* rocksalt beryllium monosulfide: GW (G0W0 from r²SCAN) calculated lowest direct band-gap energy E_dir 5.298 eV
* Cd2Pb3S3Se2 (space group Imm2), on the lattice of Cd2Hg3S3Se2: hybrid DFT (HSE06) calculated lowest direct band-gap energy E_dir 0.965 eV